{"compound": "diamond (carbon)", "system": "substitutional Ca atom, neutral charge state", "method": "PBEsol", "remark": "rough, as its electronic state depends on the k-points", "distance from Ca to C (the 2 nearest C) [Å]": 1.84, "distance from Ca to C (the 3rd to 4th nearest C) [Å]": 2.05}